Calculated properties

When cleavage along a (111) plane decorated with H interstitials in elemental silicon (Fd-3m) (H sheet density 7.8 nm⁻² (1 per primitive in-plane cell), no net charge, cleaved between atomic layers 2.36 Å apart, then relaxed with H on the surface) is calculated with r2SCAN (remark: on a k-mesh that may miss the band edges), the calculated band gap of the slab (with its surface states) is 0.49 eV.